Simulation summary

Calculations on a dilute Si solute in TaN (space group P-62m) with PBEsol yield a solution energy of Si on the N site of 4.23 eV, a heat of solution of silicon on the nitrogen sublattice at the solubility limit of 5.02 eV and a relaxation volume of Si on the N site of 12.7 Å^3.
With PBEsol, we obtain for the dilute limit of Si doping in Hf5ScN6 (space group C2/m) a solution energy of Si on the N site of 2.48 eV, a heat of solution of silicon on the nitrogen sublattice at the solubility limit of 3.99 eV and a relaxation volume of Si on the N site of 13.4 Å^3.